{"compound": "Ni₂Si", "space_group": "Pnma", "system": "S trapped at a vacancy of Ni, the lowest of the inequivalent Ni sites", "method": "PBEsol on rescaled r2SCAN geometries", "remark": "not checked against measurements; the small cell strains the interstitial, raising its energy; includes the vacancy's move to another kind of site", "log10 of the vacancies per host atom needed to trap half of the S (100 °C)": -34.0, "log10 of the vacancies per host atom needed to trap half of the S (400 °C)": -19.0, "log10 of the vacancies per host atom needed to trap half of the S (800 °C)": -12.0}